Crystal, System, Theory, Remark, Result
amorphous SiO₂ with 4.1×10¹⁴ OH/cm², "reaction MoOF4 → MoOF3* + F* at a full inhibitor layer of acetic acid (bound by AcOH + OH* → C2H3O2* + H2O; 3.4 per nm²), 1.45 nm² cell", r2SCAN+rVV10, one patch of a glass that a learned potential made; the slab has a lower form, length of the reacting Mo–O bond in the transition-state structure 1.96 Å; length of the reacting F–Si bond in the transition-state structure 1.66 Å; length of the reacting Mo–F bond in the transition-state structure 2.32 Å; length of the reacting O–Si bond in the transition-state structure 2.17 Å
amorphous Al₂O₃ with 7.2×10¹⁴ OH/cm², "reaction [C2H3O2]* + Mo(PhEt)2 → [C2H3O2]Mo(PhEt)* + PhEt (Mo(PhEt)2 = bis(ethylbenzene)molybdenum) at a full inhibitor layer of acetic acid (bound by AcOH + OH* → C2H3O2* + H2O; 5.4 per nm²), 1.11 nm² cell", r2SCAN+rVV10, an unconfirmed saddle; one patch of a glass that a learned potential made; the reference layer relaxed to a lower form; the slab has a lower form, "length of the reacting Mo–O bond in the transition-state structure 2.68 Å; shortest of the 6 reacting Mo–C distances at the transition state 2.26 Å; rTS(Mo–C), longest of 6 reacting contacts 2.94 Å"